First-principles data

## Ca-Pt-Sn compound Ca2Pt4Sn3 (Cmce)
r2SCAN results
ratio of absorption cross-section to particle volume for a small sphere suspended in water at wavelengths of 400 to 700 nm: 24 μm²/μm³
ratio of absorption cross-section to particle volume for a small sphere suspended in water at wavelengths of 700 to 1350 nm: 5.2 μm²/μm³

## ScTi3As2 (scandium titanium arsenide) (I4mm)
r2SCAN results
remark: metallic, and in good metals electrons carry most of the heat
B/G: 1.66
longitudinal elastic wave velocity (vl): 6.36 km s⁻¹
transverse speed of sound: 3.67 km s⁻¹
mean sound velocity vm: 4.08 km s⁻¹
Debye temperature: 473 K
glass limit of κ_lat: 1.2 W/mK

## NiSn(BO3)2 (R-3)
r2SCAN+U results
magnetization M: 0.20 μB per atom

## Tl2In2SnCl6 (thallium indium tin chloride) (C2/m)
r2SCAN+rVV10 shifted to the HSE06 gap results
RI at 589 nm (17° from the c axis): 2.22
index of refraction at 589 nm along a principal axis tilted 31° from a: 2.25
index of refraction for b-polarized light (589 nm): 2.35

## UNI (P4/nmm)
r2SCAN+rVV10 results
magnetization M: 0.67 μB per atom

## Mg3Sc4Se8 (magnesium scandium selenide) (C2/m)
r2SCAN results
density of states at the Fermi energy: 0.27 per eV per atom

## C2H6MnO6 (P2_1/c)
r2SCAN+U+rVV10 results
Mn 3d electron count per atom (filled states): 5.2
occupied Mn 3d band center relative to the valence band maximum: -1.94 eV
H 1s electron count per atom (filled states): 0.5
occupied H 1s band center relative to the valence band maximum: -7.37 eV
C 2p electron count per atom (filled states): 2.0
occupied C 2p band center relative to the valence band maximum: -7.13 eV

## Gd2YNiPt2Sn3 (Amm2), 155Gd Mössbauer spectrum
r2SCAN results
Gd Mössbauer isomer shift with respect to a source in SmPd3: 0.39 mm/s
quadrupolar coupling constant at the Gd nucleus: 3.79 mm/s
Gd-site Vzz: 8.61 ×10²¹ V/m²
asymmetry parameter η of the Gd EFG tensor: 0.35

## Nb-Ru-Zn compound NbRu2Zn (P4/mmm)
r2SCAN results
average Bader charge of Nb: 1.31 e
average Bader charge of Ru: -0.78 e
average Bader charge of Zn: 0.24 e

## ordered Hf0.5Zr0.5Zn2 (F-43m)
r2SCAN results
hafnium site moment: 0.59 μB
zirconium site moment: 0.73 μB

## AgNp2I8 (silver neptunium iodide) (C2/m)
r2SCAN+rVV10 results
Ag 4d contribution to N(EF) in states per eV per Ag atom: 0.18
Np 6d contribution to N(EF) in states per eV per Np atom: 0.027
Np 5f contribution to N(EF) in states per eV per Np atom: 0.90
I 5p contribution to N(EF) in states per eV per I atom: 0.20

## PdZr2S4 (palladium zirconium sulfide) (Fd-3m)
r2SCAN results
plasma energy: 0.95 eV
RMS Fermi velocity: 2.40 ×10⁵ m/s
interconnect figure of merit ρλ: 140 ×10⁻¹⁶ Ω m²

## Ti-Pd-Ag compound TiPd5Ag2 (I4/mmm)
r2SCAN results
ratio of absorption cross-section to particle volume for a small sphere suspended in water at wavelengths of 400 to 700 nm: 11 μm²/μm³
ratio of absorption cross-section to particle volume for a small sphere suspended in water at wavelengths of 700 to 1350 nm: 3.2 μm²/μm³

## Cs-Na-Bi compound Cs2NaBi (Cmcm)
r2SCAN+rVV10 shifted to the HSE06 gap results
refractive index extrapolated to infinite wavelength: 2.81
electronic contribution to the dielectric constant: 7.88
real part of the complex refractive index at 589 nm: 3.45
static electronic birefringence: 0.221
optical birefringence at 589 nm: 1.452
absorption threshold for vertical transitions at α = 1 μm⁻¹: 0.86 eV

## Ta2MnFeIr2Zn2 (P-4m2)
r2SCAN results
elastic shear modulus: 65.0 GPa
tensile modulus: 176 GPa
Poisson's ratio (μ): 0.35
ρ: 14.1 g/cm³
hydrostatic bulk modulus: 198 GPa
universal anisotropy factor AU: 4.9

## yttrium diselenide (P4/nmm)
r2SCAN results
mean atoms-in-molecules (AIM) basin volume for Y: 14.8 Å³
mean atoms-in-molecules (AIM) basin volume for Se: 27.0 Å³

## Hg2In2ThI6 (mercury indium thorium iodide) (C2/m)
r2SCAN+rVV10 results
average Bader charge of Hg: -0.03 e
average Bader charge of In: 0.66 e
average Bader charge of Th: 2.20 e
average Bader charge of I: -0.58 e

## C8H12CuN6O6 (P-1)
r2SCAN+rVV10 results
copper site moment: 0.62 μB

## ThGeI6 (P-31m)
r2SCAN+rVV10 results
E_above_hull: 52 meV per atom
atomization energy per atom: 3.33 eV/atom
ρ: 5.11 g/cm³
ΔHf (incl. SOC): -0.927 eV/atom

## TiVWCr (F-43m)
r2SCAN results
reflectance dip wavelength: 650 nm
reflectivity at the bottom of the spectral dip: 52 %

## full-Heusler Ni2ZrIn
r2SCAN results
elastic shear modulus: 58.8 GPa
tensile modulus: 157 GPa
Poisson's ratio (μ): 0.33
ρ: 8.72 g/cm³
hydrostatic bulk modulus: 154 GPa
universal anisotropy factor AU: 0.40

## RaSrCuO3 (C2/m)
r2SCAN+U results
Cu spin moment magnitude (with SOC): 0.51 μB

## La3Te4Br (Pnma)
r2SCAN results
r2SCAN gap without SOC: 0.27 eV

## Ca2NbPt3Si4 (calcium niobium platinum silicide) (P-4m2)
r2SCAN results
mean atoms-in-molecules (AIM) basin volume for Ca: 13.0 Å³
mean atoms-in-molecules (AIM) basin volume for Nb: 15.9 Å³
mean atoms-in-molecules (AIM) basin volume for Pt: 26.1 Å³
mean atoms-in-molecules (AIM) basin volume for Si: 14.9 Å³